Calculations on amorphous-phase W48N12O40 (melted and then quenched) with DFT (PBEsol) (remark: a learned potential made the glass) yield a DOS at the Fermi level of 0.35 states/(eV atom).
Calculations on an O atom (bonded to 1 In and 2 Ga; 3.57 Å from the defect) at an O vacancy (charge 0; the missing O was bonded to 1 In and 2 Ga; nearest metals Ga at 1.3 Å, In at 1.9 Å, Ga at 2.0 Å, Zn at 3.3 Å and Ga at 3.4 Å) in amorphous InGaZnO_x (In/Ga/Zn molar ratio 1/4/1) with LAK on r2SCAN geometries (remark: such values missed their lab check; a learned potential made the glass) yield a C_Q (e²qQ/h) of ¹⁷O of 4.90 MHz.
Calculations on a surface O atom (bonded to 2 H; accepting an H bond from O, donating an H bond to O, donating an H bond to S; 0.7 Å above the adsorbate-free surface's top heavy atom) beside reacted EtSH (split into C2H5S (on Zn) and H2O (with OH from the slab, with no bond to the surface)) on wurtzite ZnO(10-10) hydroxylated to 3.0 terminal and 3.0 bridging OH plus 3.0 adsorbed H2O per nm² (at a coverage of 0.75/nm²) with r2SCAN+rVV10 (remark: other products may be lower) yield a min. O-H bond distance of 0.98 Å, a longest O–H bond length of 0.99 Å, a H···A hydrogen-bond length (accepted from O) of 1.58 Å, a d(H···O) of the donated H-bond of 1.75 Å and a d(H···S) of the donated H-bond of 2.18 Å.
Calculations on the band of the Mo-F stretch of F bonded to Mo and Rh (mixed with the skeletal bend at Rh bonded to F and 9 Rh; the lower in wavenumber of 2 such; one mode per cell) at the reacting site after the step MoF6 → MoF5* + F* on bare Rh(111) (1.0 nm² cell) with DFT (PBEsol) (remark: such values missed their lab check in r2SCAN+rVV10; the product may have lower forms) yield a harmonic vibrational frequency of 385 1/cm.
Calculations on one H substituting for O in amorphous In-Sn-Zn oxide (In:Sn:Zn = 3:1:2) (q = -1, d(H–Zn) = 1.71 Å, d(H–In) = 1.89 Å, d_min(H···O) = 2.54 Å) with DFT (r2SCAN) (remark: a learned potential made the glass; this method's wavenumbers just missed their lab check) yield a highest harmonic wavenumber of H of 1501 1/cm and a net atomic charge of H from Bader analysis of -0.46 e.
With DD-r2SCAN, we obtain for a Ge-for-Y substitution next to a Ge-for-Y substitution (Ge_Y–Ge_Y) in cubic Y2O3 (lowest-energy configuration for each charge state) (remark: not checked against measurements) an algebraically smallest eigenvalue of P_ij, the elastic dipole tensor, in the +2 charge state with E_F at the valence-band edge (positive if the crystal expands) of -26.5 eV, a second-largest principal value of the elastic dipole tensor P_ij at q = +2 with the Fermi level at the valence band edge (positive sign for expansion) of -22.0 eV and a largest elastic dipole eigenvalue at charge +2, Fermi energy at the valence-band maximum (positive if the lattice expands) of -13.3 eV.
With HSE06 on r2SCAN geometries, we obtain for an O atom (bonded to 4 Zn; 3.28 Å from the defect) at an O vacancy holding one H (charge +1; as H on metal; the missing O was bonded to 1 Ga and 3 Zn; nearest metals Ga at 1.9 Å, Zn at 2.1 Å, Zn at 2.7 Å, Ga at 2.8 Å and Zn at 3.1 Å) in amorphous Ga-Zn-O with Ga:Zn = 1:1 (remark: such values missed their lab check; a learned potential made the glass) a C_Q (e²qQ/h) of ¹⁷O of -2.28 MHz.
Calculations on a free-standing (-111) film of 6 cation layers cut from monoclinic (P21/c) Hf0.5Zr0.5O2 (Hf and Zr in alternate planes, bare, doped with 2 Y for Hf and 1 O vacancy per 44 Å² cell, dopants in the middle layers) with r2SCAN+rVV10 (remark: not checked against measurements) yield a mean change on doping in the bond vectors of cation layer 1, counted from the surface, mean of both faces of 0.09 Å, a mean change on doping in the bond vectors of cation layer 2, counted from the surface, mean of both faces of 0.13 Å and a mean change on doping in the bond vectors of cation layer 3, counted from the surface, mean of both faces of 0.27 Å.